- A-type La₂O₃, Y_La-Si_La, charge 0, spin 1/2, about Cs symmetry, nucleus: La with 7 O at 2.35 to 2.76 Å, 3.98 Å from the atom with the most spin, mean of 2 alike: DD-PBE0 on HSE06 geometries (remark: this charge is never the stable one) integrated spin magnetization in the atom's Voronoi volume 0.006 electrons
- 3C-SiC, Ru_Si, 3C polytype, charge +1, spin 1/2, about D2d symmetry, nucleus: Si with 4 C at 1.88 to 1.89 Å, 5.35 Å from the atom with the most spin, mean of 4 alike: PBEsol on HSE06 geometries integrated spin magnetization in the atom's Voronoi volume 0.001 electrons
- monoclinic HfO2 in P21/c, Pd on Hf's site, charge -3, spin 1/2, about C1 symmetry, nucleus: Pd with 4 O at 2.09 to 2.26 Å, part of the defect and with the most spin: DD-PBE0 on HSE06 geometries integrated spin magnetization in the atom's Voronoi volume 0.763 electrons
- wurtzite AlN in P63mc, Hf on Al's site next to Ti on Al's site, charge +1, spin 1/2, about Cs symmetry, nucleus: Ti with 4 N at 1.94 to 2.08 Å, part of the defect and with the most spin: PBEsol on HSE06 geometries integrated spin magnetization in the atom's Voronoi volume 0.702 electrons
- zinc-blende Si₀.₅Ge₀.₅, vanadium at an interstitial site, an ordered alloy, charge 0, spin 1/2, about C3v symmetry, nucleus: Ge with 4 Si at 2.38 to 2.40 Å, 4.91 Å from the atom with the most spin: r2SCAN on HSE06 geometries (remark: the ground state is unsure) integrated spin magnetization in the atom's Voronoi volume 0.025 electrons
- ordered Hf₀.₅Zr₀.₅O₂ in Pc, monoclinic, Ta_Hf-Ga_Hf, polar orthorhombic phase, Hf and Zr in alternate (001) planes, charge -1, spin 1/2, about C1 symmetry, nucleus: Hf with 7 O at 2.04 to 2.26 Å, 3.77 Å from the atom with the most spin: DD-PBE0 on HSE06 geometries integrated spin magnetization in the atom's Voronoi volume 0.005 electrons
- alpha-GaN, Mn_Ga-Al_Ga, charge -1, spin 5/2, about C1 symmetry, nucleus: Mn with 4 N at 2.07 to 2.08 Å, part of the defect and with the most spin: r2SCAN on HSE06 geometries integrated spin magnetization in the atom's Voronoi volume 4.478 electrons
- monoclinic ZrO₂ in P2₁/c, monoclinic, Hᵢ-Al_Zr, charge -1, spin 1/2, about C1 symmetry, nucleus: Zr with 7 O at 2.08 to 2.41 Å, with the most spin: DD-PBE0 on HSE06 geometries (remark: this charge is never the stable one) integrated spin magnetization in the atom's Voronoi volume 0.343 electrons
- C-type Y₂O₃, Fe_Y, charge +1, spin 2, on the Y site with 6 O at a mean 2.28 Å, about Ci symmetry, nucleus: Y with 6 O at 2.23 to 2.33 Å, 4.01 Å from the atom with the most spin, mean of 2 alike: DD-PBE0 on HSE06 geometries integrated spin magnetization in the atom's Voronoi volume 0.002 electrons
- Si-I, Sb_Si-Au_Si, charge -1, spin 1/2, about Cs symmetry, nucleus: Si with 4 Si at 2.36 to 2.37 Å, 3.8 Å from the atom with the most spin, mean of 2 alike: DD-PBE0 on HSE06 geometries integrated spin magnetization in the atom's Voronoi volume 0.042 electrons
- ZB GaAs, Pt_Ga, charge +1, spin 1, about Cs symmetry, nucleus: As with 4 Ga at 2.45 to 2.46 Å, 6.16 Å from the atom with the most spin, mean of 2 alike: DD-PBE0 on HSE06 geometries (remark: the ground state is unsure; sensitive to the k-mesh) integrated spin magnetization in the atom's Voronoi volume 0.026 electrons
- hafnon (HfSiO₄), Co_Hf, charge -3, spin 1, about C2v symmetry, nucleus: Si with 4 O at 1.60 to 1.64 Å, 3.48 Å from the atom with the most spin, mean of 2 alike: DD-PBE0 on HSE06 geometries integrated spin magnetization in the atom's Voronoi volume 0.001 electrons
- beta-Si3N4 in P63/m, Hf on Si's site next to Si on N's site, charge 0, spin 1/2, on the N site with 3 Si at a mean 1.74 Å, about C1 symmetry, nucleus: Si with 4 N at 1.71 to 1.73 Å, 5.14 Å from the atom with the most spin: DD-PBE0 on HSE06 geometries integrated spin magnetization in the atom's Voronoi volume 0.004 electrons
- corundum (Al₂O₃), Hf_Al-F_O, charge +1, spin 1/2, about C1 symmetry, nucleus: F with 2 Al at 1.77 to 1.96 Å and 1 Hf at 2.10 Å, part of the defect, 2.1 Å from the atom with the most spin: r2SCAN on HSE06 geometries integrated spin magnetization in the atom's Voronoi volume 0.102 electrons
- alpha-quartz SiO₂ in P3₂21, trigonal, V_O-S_O, charge +1, spin 1/2, about C1 symmetry, nucleus: Si with 4 O at 1.58 to 1.81 Å, part of the defect, 4.5 Å from the atom with the most spin: DFT-HSE06 (remark: this charge is never the stable one) integrated spin magnetization in the atom's Voronoi volume 0.001 electrons
- zinc-blende GaP in F4̄3m, cubic, V_Ga-Te_P, charge +1, spin 3/2, about C3v symmetry, nucleus: Ga with 4 P at 2.35 to 2.37 Å, 2.36 Å from the atom with the most spin, mean of 3 alike: DFT-HSE06 (remark: the ground state is unsure) integrated spin magnetization in the atom's Voronoi volume 0.014 electrons, Ns↑ − Ns↓ in the atom's PAW sphere -0.003 electrons, PAW-sphere p spin population of the atom 0.002 electrons, d-projected spin magnetization within the atom's PAW sphere 0.012 electrons
- tetragonal rutile SnO₂, Sc_Sn, charge +1, spin 1, about C2v symmetry, nucleus: Sn with 6 O at 2.04 to 2.07 Å, 4.73 Å from the atom with the most spin, mean of 2 alike: DFT-HSE06 integrated spin magnetization in the atom's Voronoi volume 0.000 electrons